## Mo4Rh5Zn in P4/mmm
PBEsol results
formation energy: -0.25 eV per atom